Task: estimate the r2SCAN result for trigonal O6SeSnZn in No. 149 (lattice fixed to that of CdSnSeO6) (remark: doubtful: two programs disagree under PBEsol).
Answer: static refractive index n(0) averaged over directions 2.063

Task: estimate the PBEsol result for AgAlSiTe4 in I-4.
Answer: static refractive index n(0) averaged over directions 3.277

Q: What does PBEsol give for BeAgVO4 in I-4?
A: The static refractive index n(0) averaged over directions is 2.154.

Task: estimate the PBEsol result for monoclinic MgV2O6 (magnesium metavanadate) in No. 12 (under uniaxial strain of -3.6% in the [100] direction).
Answer: static refractive index n(0) averaged over directions 2.057

Q: What does PBEsol give for rhombohedral C7Si6Ti in No. 160?
A: The static refractive index n(0) averaged over directions is 2.986.

Q: What does PBEsol give for tetragonal Cu2S4SiSr in No. 121?
A: The static refractive index n(0) averaged over directions is 2.725.

Task: estimate the r2SCAN result for triclinic HfO6Pb2Zr in No. 1.
Answer: static refractive index n(0) averaged over directions 2.335

Task: estimate the r2SCAN result for Au2ZnSiSe2S2 in C2 (on the lattice of Ag2ZnSiSe2S2).
Answer: static refractive index n(0) averaged over directions 2.782

Q: What does PBEsol give for trigonal CaClPSr in No. 156?
A: The static refractive index n(0) averaged over directions is 2.183.

In experiments on InPO4 (orthorhombic, Cmcm), the refractive index is 1.623 (greatest principal value).
Q: What does PBEsol give for tetragonal InPO4 (indium phosphate) in No. 141?
A: The static refractive index n(0) averaged over directions is 1.879 and the extraordinary minus ordinary refractive index is 0.077.

Task: estimate the PBEsol result for trigonal AlO3Sn in No. 162.
Answer: static refractive index n(0) averaged over directions 2.031

Task: estimate the PBEsol result for CaAlAsO in P63mc.
Answer: static refractive index n(0) averaged over directions 2.584 and extraordinary minus ordinary refractive index -0.465

Q: What does PBEsol give for SrLaNS in R3m?
A: The static refractive index n(0) averaged over directions is 2.646.

Q: What does PBEsol give for tetragonal Ba2CdO6W in No. 87?
A: The static refractive index n(0) averaged over directions is 2.215 and the extraordinary minus ordinary refractive index is 0.013.

Task: estimate the PBEsol result for trigonal Se2Sr3Te in No. 164.
Answer: static refractive index n(0) averaged over directions 2.400 and extraordinary minus ordinary refractive index -0.011

Q: What does PBEsol give for tetragonal ordered Cs0.5K1.5Se in No. 115?
A: The static refractive index n(0) averaged over directions is 1.863.

Task: estimate the PBEsol result for Ge2BO3Br in P321.
Answer: static refractive index n(0) averaged over directions 2.281 and extraordinary minus ordinary refractive index 0.035

Q: What does PBEsol give for CsNaTe in P-6m2?
A: The static refractive index n(0) averaged over directions is 2.094.

Task: estimate the PBEsol result for trigonal Cu3KS2 in No. 164.
Answer: static refractive index n(0) averaged over directions 2.442

Q: What does PBEsol give for rhombohedral CaLi4P2 in No. 166?
A: The static refractive index n(0) averaged over directions is 2.821 and the extraordinary minus ordinary refractive index is 0.179.

Task: estimate the PBEsol result for trigonal Al3As2Ga3P4 in No. 156.
Answer: static refractive index n(0) averaged over directions 3.173

As measured, Al2CO (hexagonal, P63mc) has a refractive index of 2.11 (at 589 nm, in the basal plane).
Task: estimate the PBEsol result for Al2CO in I-42d.
Answer: static refractive index n(0) averaged over directions 2.392 and extraordinary minus ordinary refractive index -0.042

Q: What does PBEsol give for rhombohedral Be3CdTe7Zn3 in No. 160?
A: The static refractive index n(0) averaged over directions is 2.893.

Task: estimate the r2SCAN result for rhombohedral Cs2F6RbRh in No. 148.
Answer: static refractive index n(0) averaged over directions 1.552 and extraordinary minus ordinary refractive index 0.000

Q: What does PBEsol give for rhombohedral As2Li4Zn in No. 166?
A: The static refractive index n(0) averaged over directions is 2.656.

Task: estimate the PBEsol result for KNbS2 in P-6m2.
Answer: static refractive index n(0) averaged over directions 3.237

Q: What does PBEsol give for Ca2MgS3 in P-3m1?
A: The static refractive index n(0) averaged over directions is 2.317 and the extraordinary minus ordinary refractive index is 0.006.

Q: What does PBEsol give for In2S2Se in I41md?
A: The static refractive index n(0) averaged over directions is 2.284.

Q: What does PBEsol give for Mg3ZnGe2O8 in R-3m?
A: The static refractive index n(0) averaged over directions is 1.935 and the extraordinary minus ordinary refractive index is -0.042.

Task: estimate the PBEsol result for hexagonal MoN2Zn in No. 194.
Answer: static refractive index n(0) averaged over directions 3.772

Q: What does PBEsol give for Al2B4N5As in R3?
A: The static refractive index n(0) averaged over directions is 2.436.

Q: What does PBEsol give for Ba2CuO2I in R-3m?
A: The static refractive index n(0) averaged over directions is 2.052 and the extraordinary minus ordinary refractive index is -0.043.